Simulation summary

NiMn(BO₃)₂ (R3̄) was studied in r2SCAN+U, where its magnetic moment equals 0.1 Bohr magnetons per atom.
Within r2SCAN, Sr2CrNbO6 (Fm-3m) is found to have a magnetic moment of 0.0 Bohr magnetons per atom.
Sc₄Hf₃O₁₂ (R3) was studied in r2SCAN, where its magnetic moment equals 0.0 Bohr magnetons per atom.
Within PBE, KLaS2 (R-3m) is found to have a magnetic moment of 0.0 Bohr magnetons per atom.
(NH₄)₂Se₄ (C2) was studied in r2SCAN+rVV10, where its magnetic moment equals 0.0 Bohr magnetons per atom.
Cs₂PbO₂ (P1̄) was studied in r2SCAN+rVV10, where its magnetic moment equals 0.0 Bohr magnetons per atom.
beta-yttrium disilicate was studied in PBE, where its magnetic moment equals 0.0 Bohr magnetons per atom.
Within r2SCAN, PrMgZn₂ (Fm3̄m) (remark: 4f moments left out) is found to have a magnetic moment of 0.0 Bohr magnetons per atom.
Within r2SCAN, Be₂BO₂(BO₃) (Ima2) is found to have a magnetic moment of 0.0 Bohr magnetons per atom.
Within r2SCAN, kesterite copper manganese tin selenide is found to have a magnetic moment of 0.0 Bohr magnetons per atom.
B₅PSe₂S₂ (P3m1) was studied in r2SCAN, where its magnetic moment equals 0.0 Bohr magnetons per atom.
Within r2SCAN, MnNiAs (Pnma) is found to have a magnetic moment of 1.3 Bohr magnetons per atom.
Within r2SCAN+rVV10, K₃Ag₂Te₂Cl (R3̄m) is found to have a magnetic moment of 0.0 Bohr magnetons per atom.
Within PBE, TlSbF₆ (thallium hexafluoroantimonate) (R3̄) is found to have a magnetic moment of 0.0 Bohr magnetons per atom.
CaZnGe (Pnma) was studied in HSE06, where its magnetic moment equals 0.0 Bohr magnetons per atom.
LaIn(BO₃)₂ (R3̄) was studied in r2SCAN+U, where its magnetic moment equals 0.0 Bohr magnetons per atom.
ReOF2 (Cc) was studied in r2SCAN, where its magnetic moment equals 0.0 Bohr magnetons per atom.
Within r2SCAN+rVV10, Cd₂MnI₆ (P3̄1m) is found to have a magnetic moment of 0.0 Bohr magnetons per atom.
Within r2SCAN+U, Sr₂NiTeO₆ (I4/m) is found to have a magnetic moment of 0.0 Bohr magnetons per atom.
Within r2SCAN, PdCl₂ (palladium(II) chloride) (C2/m) is found to have a magnetic moment of 0.0 Bohr magnetons per atom.
Within r2SCAN+rVV10, Th₃Pt₃As₄ (I4̄3d) is found to have a magnetic moment of 0.0 Bohr magnetons per atom.
Within PBE, CsLi₅O₃ (Pmma) is found to have a magnetic moment of 0.0 Bohr magnetons per atom.
Within HSE06+D3, rutile MnF2 (P42/mnm) is found to have a magnetic moment of 0.0 Bohr magnetons per atom.
CrVTcO₆ (P4₂nm) was studied in r2SCAN+U, where its magnetic moment equals 0.7 Bohr magnetons per atom.